DFT results

crystal  symmetry  case  method  unit-cell edge length a [Å]  unit-cell edge length b [Å]  length of lattice vector c [Å]  average nearest-neighbor distance at the 4-coordinate dopant site [Å]  lattice volume change on a per-atom basis [%]
ordered In0.125Ga0.875Sb  Cm, monoclinic  Bi-on-Sb substitution (Bi(Sb)) (site 8 of 8), on 1 of 24 sublattice sites  r²SCAN  7.581  4.379  28.77  2.729  0.510